the reactant complex of the gas-phase reaction Hf(CH3O)(MeCp)2(CH3) + cyclo[OSiH2OSiH2] → Hf(OSiH2OSiH2OCH3)(MeCp)2(CH3) (singlet; second reactant: a molecular model of a siloxane ring of two Si; surface modeled: silica) was studied in ωB97X-D3(BJ), where its S_rel (298 K, 1 bar, separated reactants as zero) equals -202.5 J/(mol K), its bond length d_Hf–Si of the additional bond between the two reacting species equals 3.05 Å, its Mayer bond order of the additional Hf–Si bond between the two reactants equals 0.29, its bond length d_Hf–H of the additional bond between the two reacting species equals 2.04 Å, its Mayer bond order of the additional Hf–H bond between the two reactants equals 0.39 and its Hirshfeld partial charge summed over the first reactant's atoms equals 0.25 e.
Within ωB97M-V//PBE0-D3(BJ), the gas-phase reaction InMe2(NHEt) → InMe2 + NHEt (remark: not checked against measurements) is found to have a DH_298 (bond dissociation enthalpy) of 290.6 kJ mol⁻¹, a reaction Gibbs free energy at 298 K and 1 bar of 239 kJ mol⁻¹, a reaction Gibbs free energy at 500 K and 1 bar of 201 kJ mol⁻¹ and a reaction Gibbs free energy at 700 K and 1 bar of 164 kJ mol⁻¹.
Within r²SCAN, an O vacancy near the interface of amorphous HfO2 on amorphous InGa3Zn2O8 (4.0 Å into the amorphous InGa3Zn2O8 from interface 2, at a site bonded to 1 Ga + 3 In, Fermi level at the VBM of amorphous InGa3Zn2O8, against O2 molecules) (remark: one site in one model; includes a wider rearrangement of the stack; not converged with the cell's size; a lower structure may be missing; not checked against measurements) is found to have a defect formation energy in charge state +2 of -0.88 eV.
A surface O atom (bonded to 3 La, and to Hf of the adsorbate; 0.9 Å below the adsorbate-free surface's top heavy atom) beside the adsorbed product of the step O-H* + HfCl4 → O-HfCl3* + HCl on hydroxylated hexagonal La2O3(0001), with 10.0 OH per nm² (coverage 0.83 per nm²) was studied in r2SCAN ΔSCF on r2SCAN+rVV10 geometries (remark: its lab check passed, but had no case like this; one of several forms of this termination; the surface is metastable, as it has a lower form; the product may have lower forms; a little less sure, as it converged slowly), where its BE(O 1s) relative to E_vac of the surface prior to adsorption (single-line experimental calibration) equals 533.10 eV.
the gas-phase reaction Ru(acac)2(CO)2 → Ru(acac)(CO)2 + acac (acac: acetylacetonato) was studied in a collision-limit estimate on ωB97M(2)//PBE0-D3(BJ) (remark: not checked against measurements), where its upper-limit estimate of log10(k_∞ / s⁻¹) at T = 200 °C equals -15.2, its upper-limit estimate of log10(k_∞ / s⁻¹) at T = 300 °C equals -8.7 and its upper-limit estimate of log10(k_∞ / s⁻¹) at T = 400 °C equals -4.2.
Within r2SCAN+rVV10, the reaction Si-O + CH3OH → Si-OCH3 + H-O of one molecule with one Si-O bond in OSG network (SiCOH) of composition Si27C18O45H54 with 1.5 silicon atoms per CH3 group (at a typical Si–O–Si linkage of 150°, breaking bond 1.62 Å, target Si bonded to 3 O and 1 C, leaving O to 2 Si) (remark: barely checked against measurements; the glass is a bond-switching model; probably about 0.2 eV too low, to judge by coupled cluster on molecules) is found to have a barrier height ΔE‡ relative to the infinitely separated molecule and glass of 1.26 eV and an activation energy E_a from the lowest-energy pre-reaction state at the bond of 1.67 eV.
the reaction SiI3N(C(CH3)(NCH3))(CH3)* → Me-amd* + SiI3* on Ni/Si-terminated NiSi(111) (Me-amd: N,N'-dimethylacetamidinate) was studied in harmonic transition-state theory on optB88-vdW//rev-vdW-DF2 (remark: the same calculation in rev-vdW-DF2 missed its lab check on barriers; a lower path, on which other bonds change too, may exist; only an estimate, as no saddle converged), where its base-10 logarithm of the per-site reverse rate constant in s⁻¹ at 300 °C and unit coverages equals -11.4 and its reactive sticking coefficient at 300 °C (log10) equals -3.5.
Within HISS, Tc on the Ga site in CuAu-type InGaAs2 (total magnetic moment 1 μB for q = +1 and 0 μB for q = 0) (remark: such values missed their lab check) is found to have a lattice relaxation energy in charge state +1, starting from the relaxed structure of charge state 0 of 0.08 eV, a Huang–Rhys factor for lattice relaxation after the charge-state change 0 → +1, evaluated in charge state +1 of 4.1, an effective phonon energy ħΩ in charge state +1, along the +1/0 configuration coordinate of 19 meV, a lattice relaxation energy in charge state 0, starting from the relaxed structure of charge state +1 of 0.09 eV, a Huang–Rhys factor for lattice relaxation after the charge-state change +1 → 0, evaluated in charge state 0 of 4.0 and an effective phonon energy ħΩ in charge state 0, along the +1/0 configuration coordinate of 20 meV.